BiIrS (P213), As on S's site, in the growth that favours it most by r²SCAN with HSE06 band edges → energy of defect formation with the Fermi level at the gap centre 0.79 eV
orthorhombic Ba2SiO4 (Pnma, no. 62), carbon dopant on an oxygen site (C_{O}), 4c position, (x, y, z) = (0.49, 0.25, 0.58), growth chemical potentials minimizing the defect's E_form by r²SCAN with HSE06 band edges → energy of defect formation with the Fermi level at the gap centre 3.29 eV
antiperovskite Sr3SnO (Pm-3m), interstitial Sr, in the growth that favours it most by r²SCAN+rVV10 with HSE06 band edges (remark: further charges may be stable) → energy of defect formation with the Fermi level at the gap centre 4.79 eV
orthorhombic LaYTe3 (Cmcm, no. 63), iodine dopant on a tellurium site (I_{Te}), 4c position, (x, y, z) = (0, 0.91, 0.25), growth chemical potentials minimizing the defect's E_form by r²SCAN+rVV10 with HSE06 band edges → energy of defect formation with the Fermi level at the gap centre -0.24 eV
HgZnTe2 (P-4m2), Te on Zn's site, in the growth that favours it most by r²SCAN+rVV10 with HSE06 band edges (remark: further charges may be stable) → energy of defect formation with the Fermi level at the gap centre 1.41 eV
monoclinic In2Te2Se (Cc, no. 9), tellurium self-interstitial (Te_{i}), at the chemical potential limit most favorable to the defect by r²SCAN+rVV10 with HSE06 band edges → energy of defect formation with the Fermi level at the gap centre 1.39 eV
La4Al2O9 (P21/c), Mg on Al's site, site 4e at 0.15 0.19 0.62, in the growth that favours it most by r²SCAN with HSE06 band edges (remark: further charges may be stable) → energy of defect formation with the Fermi level at the gap centre -0.01 eV
hexagonal ordered W0.875Mo0.125Se2 (P-6m2, no. 187), selenium on the molybdenum site (Se_{Mo}), at the chemical potential limit most favorable to the defect by r²SCAN+rVV10 with HSE06 band edges → energy of defect formation with the Fermi level at the gap centre 2.91 eV
orthorhombic BaTiO3 (C222_1, no. 20), titanium monovacancy (V_{Ti}), 8c position, (x, y, z) = (0.02, 0.33, 0.85), growth chemical potentials minimizing the defect's E_form by r²SCAN with HSE06 band edges (remark: further charges may be stable) → energy of defect formation with the Fermi level at the gap centre 1.08 eV
monoclinic SrSeO3 (P2_1/c, no. 14), lithium interstitial defect (Li_{i}), at the chemical potential limit most favorable to the defect by r²SCAN+rVV10 with HSE06 band edges (remark: further charges may be stable) → energy of defect formation with the Fermi level at the gap centre 1.70 eV
monoclinic BaAgScSe3 (P2_1/m, no. 11), selenium monovacancy (V_{Se}), 2e position (0.73, 0.25, 0.95), grown under conditions most conducive to this defect by r²SCAN+rVV10 with HSE06 band edges (remark: further charges may be stable) → energy of defect formation with the Fermi level at the gap centre 1.94 eV
tetragonal BaGe2As2 (P4_2mc, no. 105), selenium dopant on an arsenic site (Se_{As}), at the chemical potential limit most favorable to the defect by r²SCAN+rVV10 with HSE06 band edges → energy of defect formation with the Fermi level at the gap centre 1.35 eV
CaGeO3 perovskite (Pnma, no. 62), lanthanum dopant on a calcium site (La_{Ca}), at the chemical potential limit most favorable to the defect by r²SCAN with HSE06 band edges → energy of defect formation with the Fermi level at the gap centre -0.87 eV
chalcopyrite AgGaSe2 (I-42d), Se on Ga's site, in the growth that favours it most by r²SCAN with HSE06 band edges → energy of defect formation with the Fermi level at the gap centre 1.62 eV
Zn5TeSe4 (I-4m2), Se on Te's site, in the growth that favours it most by r²SCAN with HSE06 band edges (remark: Its formation energy is below zero at every Fermi level, so either the crystal takes up this defect in bulk, or a competing phase that would limit it isn't listed) → energy of defect formation with the Fermi level at the gap centre -0.14 eV
InAlSb2 (R3m), Mg on Al's site, in the growth that favours it most by r²SCAN+rVV10 with HSE06 band edges → energy of defect formation with the Fermi level at the gap centre -0.04 eV